First-principles data

crystal; space group; system; theory; remark; result
Co4PdNi; Amm2; (010) surface, 7.6 Å film; HSE06; -; "DOS near EF (about ±0.2 eV) 0.242 states/eV per atom; spin polarization near EF 1.34 %; maximum spin magnetic moment on a single atom 2.293 μ_B"
AgSn(110); I4/m; 15.0 Å thick; GGA-PBEsol; -; DOS near EF (about ±0.2 eV) 0.381 states/eV per atom
SrCoSi(100); P4/nmm; 7.7 Å thick; HSE06; -; DOS near EF (about ±0.2 eV) 0.678 states/eV per atom
HfNi₂Si₂(100); P4/nmm; 7.4 Å thick; HISS; -; DOS near EF (about ±0.2 eV) 0.389 states/eV per atom
Pd2Al; I4/mmm; (110) surface, 14.5 Å film; r2SCAN-L; -; DOS near EF (about ±0.2 eV) 0.359 states/eV per atom
Ti₂CrRh(110); P4/mmm; 4.2 Å thick; HSE06; -; DOS near EF (about ±0.2 eV) 0.869 states/eV per atom
NbMoGe₄(110); C2/m; 9.3 Å thick; GGA-PBEsol; -; DOS near EF (about ±0.2 eV) 0.590 states/eV per atom
Y6N5F; C2/m; (010) surface, 15.5 Å film; HSE12s; -; DOS near EF (about ±0.2 eV) 0.179 states/eV per atom
ordered Ba₀.₅Ca₀.₅Au(110); Fm-3m; 8.0 Å thick; GGA-PBEsol; doubtful; DOS near EF (about ±0.2 eV) 0.740 states/eV per atom
Y₃PSb₂; I4/mmm; -; HSE06; -; DOS near EF (about ±0.2 eV) 0.081 states/eV per atom
TiNi2Cu; P4/mmm; -; r²SCAN; -; "DOS near EF (about ±0.2 eV) 0.353 states/eV per atom; average Fermi velocity 4.670 10⁵ m/s"
SrCu₄Ga₄(101); I4/m; 7.9 Å thick; GGA-PBEsol; -; DOS near EF (about ±0.2 eV) 0.423 states/eV per atom
MgIn2As2; P63/mmc; (0001) surface, 8.6 Å film; GGA-PBEsol; -; DOS near EF (about ±0.2 eV) 0.691 states/eV per atom
Y₃Ag₂In(101); P4/mmm; 10.3 Å thick; LDA; -; DOS near EF (about ±0.2 eV) 1.177 states/eV per atom
PtAg(010); Pmmn; 9.4 Å thick; rMS-RPBEl; doubtful: the cells may differ in a second way, such as a distortion that only some of them made, so their differences needn't come from the stated change; DOS near EF (about ±0.2 eV) 0.600 states/eV per atom
Sr₂NiO₃Cl; -; (100) thin film, around 8 angstroms thick, outermost nickel swapped out for cobalt; GGA-PBEsol; -; "DOS near EF (about ±0.2 eV) 0.381 states/eV per atom; spin polarization near EF -38.29 %; maximum spin magnetic moment on a single atom 2.569 μ_B"
Cu₅P₂(010); Ibam; 11.1 Å thick; r²SCAN; -; DOS near EF (about ±0.2 eV) 0.309 states/eV per atom
Ti₃TaAl₂C₂; P3m1; -; r²SCAN; -; DOS near EF (about ±0.2 eV) 0.340 states/eV per atom
MgIr₄; -; (110) thin film, ~13 Å thick ({210} of the parent cubic lattice); optB88-vdW; -; DOS near EF (about ±0.2 eV) 0.840 states/eV per atom
IrCu₈(110); I4/mmm; 10.8 Å thick; optB86b-vdW; -; DOS near EF (about ±0.2 eV) 0.462 states/eV per atom
MgSc₄PtCu₂; R-3m; -; GGA-PBEsol; -; "DOS near EF (about ±0.2 eV) 0.788 states/eV per atom; Voigt–Reuss–Hill shear modulus 35.21 GPa; VRH Young's modulus 93.32 GPa; elastic constant C11 146.3 GPa; elastic constant C12 70.95 GPa; elastic constant C13 54.24 GPa"
TiRh₃(111); Pm-3m; 8.8 Å thick; HSE06; -; DOS near EF (about ±0.2 eV) 0.696 states/eV per atom
Sc₂Al₃Ge₂; -; (100) thin film, slab thickness of about 10 Å, indexed in the ordered cell, Al atoms nearest the surface replaced with Ga; r²SCAN; -; DOS near EF (about ±0.2 eV) 0.498 states/eV per atom
IrNi(001); I4₁/amd; 11.2 Å thick; MS-B86bl; -; DOS near EF (about ±0.2 eV) 1.325 states/eV per atom
Nb5IrRh4; P4/mmm; (101) surface, 11.2 Å film; GGA-PBEsol; -; DOS near EF (about ±0.2 eV) 0.873 states/eV per atom
Sr₂PdGa₃; P-6m2; -; LDA; -; DOS near EF (about ±0.2 eV) 0.660 states/eV per atom
CuNb₂Se₆; C2/m; atomically thin sheet, 1-layer-thick film; vdW-DF-cx; -; DOS near EF (about ±0.2 eV) 0.372 states/eV per atom
AuCu3-type UIr₃; -; -; HSE06; -; "DOS near EF (about ±0.2 eV) 0.702 states/eV per atom; average Fermi velocity 3.583 10⁵ m/s"
La₃PtCu(010); C2/m; 8.1 Å thick; optB88-vdW; -; DOS near EF (about ±0.2 eV) 1.022 states/eV per atom
YbAu₃; Pmmn; -; HSE06; doubtful; DOS near EF (about ±0.2 eV) 0.345 states/eV per atom
Ca₃Mg₃In₂Ga(10-10); P-62m; 13.7 Å thick; r²SCAN; doubtful; DOS near EF (about ±0.2 eV) 0.549 states/eV per atom
Zr4TaN4; I4/m; (001) surface, 4.6 Å film; rev-vdW-DF2; -; DOS near EF (about ±0.2 eV) 0.507 states/eV per atom